BaNb2O3 (space group Cmcm) by r²SCAN => magnetization M 0.00 μB/atom